First-principles data

| Formula | Space group | Theory | ΘD (elastic) [K] |
|---|---|---|---|
| RuRhPt₂ | P4/mmm, no. 123 | DFT (r2SCAN) | 382.4 |
| Ag₂CdSiSe₂Te₂ | C2, no. 5 | MACE-MPA-0 (machine-learned potential) | 164.4 |
| Mg₂CdZnS₄ | R3m, no. 160 | DFT-PBEsol | 292.8 |
| CaNiOS | Cmc2₁, no. 36 | MACE-MPA-0 (machine-learned potential) | 409.9 |
| MgMoSe4 | P2/c | DFT-PBEsol | 197.7 |
| AlB₄As₅ | R3m, no. 160 | DFT-PBEsol | 517.9 |
| Fr₂SbIBr₄ | I4mm, no. 107 | DFT-PBEsol | 97.67 |
| NbPdGa | I4mm, no. 107 | DFT-PBEsol | 377.1 |
| In3As2Sb | Pmn21 | DFT-PBEsol | 220.6 |
| BaCuZnIn | R3m | DFT-PBEsol | 194.6 |
| V₄ReMo₃ | Fmmm, no. 69 | DFT-PBEsol | 447.1 |
| Tl₂In₃Cl₂Br₃ | Cm, no. 8 | PET-MAD-S 1.6 (machine-learned potential) | 101.5 |
| KAlF2Cl2 | P4/mmm | DFT-PBEsol | 453.4 |
| LiIn2SbTe2 | I-4m2 | DFT-PBEsol | 165.9 |
| Ba2CaTe3 | P-3m1 | N12 | 186.1 |
| SrCaAsI | R3m, no. 160 | DFT-PBEsol | 220.6 |